Simulation summary

crystal  symmetry  case  theory  remark  result
gaseous PbCl  -  name: lead monochloride  binary-encounter-Bethe (BEB) theory on Hartree-Fock orbitals with an ωB97M-V threshold  not checked against measurements; too low, as an outer core shell is left out  total electron-impact ionization cross section at 50 eV 7.96 Å²; total electron-impact ionization cross section at 70 eV 7.81 Å²; total electron-impact ionization cross section at 100 eV 7.13 Å²; total electron-impact ionization cross section at 200 eV 5.18 Å²; total electron-impact ionization cross section at 500 eV 2.83 Å²; total electron-impact ionization cross section at 1000 eV 1.67 Å²
initially bare anatase TiO2(101), after replacing 3.4 O per nm² by 2 Cl each  -  1.16 nm² cell  r2SCAN+rVV10  from a provisional projection  mean ICOHP of the intact Ti–O back bonds before modification, for surface Ti bonded to 1 Cl of the added atoms -4.18 eV; back-bond strength as mean ICOHP after modification, intact Ti–O bonds of surface Ti bonded to 1 added Cl -4.41 eV
amorphous InGaZnO4  -  O atom (bonded to 2 In and 1 Ga; 2.71 Å from the defect) at an O vacancy (charge +2; the missing O was bonded to 2 In and 1 Zn; nearest metals In at 2.2 Å, Ga at 2.4 Å, Zn at 2.7 Å, Ga at 3.0 Å and In at 3.0 Å)  HSE06 on r2SCAN geometries  such values missed their lab check; a learned potential made the glass  ¹⁷O quadrupolar coupling constant C_Q 4.69 MHz
exchange reaction ZrCl4(g) + SiH2I2(g) → ZrCl3I(g) + SiH2ClI(g)  -  -  CCSD(T)//ωB97X-D3(BJ)  not checked against measurements  reaction enthalpy ΔHr (298 K) -2.2 kJ mol⁻¹
HfZrO4  Pc, No. 7  Sc_Hf–H_i complex, polar orthorhombic phase, Hf and Zr in alternate (001) planes, charge +1, C1 symmetry, local vibrational mode: the 2nd highest of 3, a bend or wag of H across its bond to O  HSE06 at r2SCAN's lattice  -  harmonic frequency ω 999 cm-1
gas-phase abstraction Ir(MeCp)(chd) + CH3 → Ir(cyclo[C(CH2)CHCHCHCH])(chd) + CH4  -  chd: 1,3-cyclohexadiene  r2SCAN-D4//ωB97X-D3(BJ)  the same calculation in ωB97M-V missed its lab check on activation energies  activation enthalpy at 298 K relative to the separated reactants on the doublet surface 28.2 kJ mol⁻¹
α-cristobalite SiO2(101) with 4.9 single silanols per nm²  -  reaction O-HfBr3* + H2O → O-HfBr2(OH)* + HBr (co-reactant's ligand exchange; following O-H* + HfBr4 → O-HfBr3* + HBr; the grafted Hf is bonded to one O and one OH of the surface), 1.63 nm² cell  r2SCAN+rVV10  this method missed its lab check on barriers  surface reaction barrier from the adsorbed reactant, E_act 1.06 eV; ETS − E(separated reactants) 0.03 eV; activation energy of the reverse reaction starting from the adsorbed products 0.04 eV; overall barrier height, largest energy difference between any state and a later, higher one, counting desorption 1.29 eV
TiN(111) + 1 ML O (next-layer N sites) + 1/3 ML H (on O)  -  reaction O-H* + MoF6 → O-MoF5* + HF, 0.93 nm² of surface per supercell  r2SCAN+rVV10  -  H–F separation at the saddle point for the bond that forms 1.45 Å; Mo–O separation at the saddle point for the bond that forms 2.40 Å; O–H separation at the saddle point for the bond that breaks 1.02 Å; Mo–F separation at the saddle point for the bond that breaks 1.98 Å; lower limit of the transition-state imaginary frequency 71 cm-1; ΔE_ZPE of the transition state with respect to the isolated reactants -0.05 eV
α-Al2O3  R-3c  interstitial H next to interstitial O, charge 0, spin 1/2, about C1 symmetry, nucleus: O with 4 Al at 1.84 to 2.00 Å, 2.18 Å from the atom with the most spin  HSE  this charge is never the stable one  smallest-magnitude principal value of the ¹⁷O hyperfine tensor -19.4 MHz; principal component of A(¹⁷O) with the second-largest magnitude -19.4 MHz; oxygen-17 hyperfine interaction tensor eigenvalue farthest from zero -44.1 MHz; core-polarization contribution to the ¹⁷O isotropic hyperfine coupling constant 6.18 MHz
thulium-doped ZrO2, monoclinic P21/c polymorph, 18.8% cation-site substitution, 4.69% of O sites vacant as compensation  -  zero external stress, random alloy modelled by one Zr26Tm6O61 SQS  DFT-LDA  not checked against measurements; the monoclinic phase is strongly distorted  shortest axis of the pseudocubic unit cell 5.145 Å; intermediate pseudocubic lattice constant 5.147 Å; longest cell edge in the pseudocubic setting 5.270 Å
gaseous NiCl2(CO)  -  -  ωB97M-V//PBE0-D3(BJ)  a ground state's spin is unsure  relative energy of the broken-symmetry singlet (triplet = 0) 38.3 kJ mol⁻¹
reaction ring-C6* → chain-C6* on Al/Ir-terminated IrAl(110)  -  chain-C6: a chain of bare carbon atoms, ring-C6: a ring of bare carbon atoms  RPBE//rev-vdW-DF2  -  activation barrier relative to the adsorbed reactant 0.62 eV
reaction Al(Me-amd)(CH3)* → Al(CH3)* + Me-amd* on Al-terminated θ-CuAl2(001)  -  Me-amd: N,N'-dimethylacetamidinate  harmonic transition-state theory on r2SCAN+rVV10//rev-vdW-DF2  the same calculation in rev-vdW-DF2 missed its lab check on barriers  log10 k_fwd (s⁻¹) at 200 °C 7.8; log10 k_fwd (s⁻¹) at 300 °C 8.9; log10 k_fwd (s⁻¹) at 400 °C 9.7; log₁₀(k_−1/s⁻¹), reverse step, per site with θ = 1 for each reacting adsorbate, T = 300 °C 8.8
gaseous MoBr2(CO)3  -  name: dibromotricarbonylmolybdenum  ωB97M-V//ωB97X-D3(BJ)  -  Mo(4d) character of the attached electron's orbital at the anion's equilibrium geometry 52 %; Br(4p) character of the attached electron's orbital at the anion's equilibrium geometry 24 %; O(2p) character of the attached electron's orbital at the anion's equilibrium geometry 11 %; C(2p) character of the attached electron's orbital at the anion's equilibrium geometry 9 %; rms radius of the added electron's orbital at the anion equilibrium geometry 2.0 Å
Au2PbP2  Cmcm, No. 63  after r2SCAN structural relaxation, unit cell with a < c < b  r2SCAN+SOC + Boltzmann transport with a constant mean free path  the same calculation in r2SCAN missed its lab check  low-field ordinary Hall constant at 295 K for a field applied along the a direction (positive if hole-like) 3.34 ×10⁻¹⁰ m³/C; ordinary Hall effect (OHE) coefficient in a weak b-axis magnetic field at 295 K (negative for electrons) -0.631 ×10⁻¹⁰ m³/C; ordinary weak-field Hall coefficient at 295 K with the field along the c axis (negative for electron-like carriers) 0.395 ×10⁻¹⁰ m³/C; low-field ordinary Hall constant at 295 K, averaged over field directions (positive if hole-like) 1.03 ×10⁻¹⁰ m³/C
dissociation of adsorbed Mo(CH3NCH2) into adsorbed Mo and adsorbed CH3NCH2 on the Si-terminated Mo3Si(110) surface  -  -  harmonic transition-state theory on optB88-vdW//rev-vdW-DF2  the same calculation in rev-vdW-DF2 missed its lab check on barriers  log10 k_fwd (s⁻¹) at 200 °C 1.8; log10 k_fwd (s⁻¹) at 300 °C 3.7; log10 k_fwd (s⁻¹) at 400 °C 5.1; log₁₀(k_−1/s⁻¹), reverse step, per site with θ = 1 for each reacting adsorbate, T = 300 °C 7.9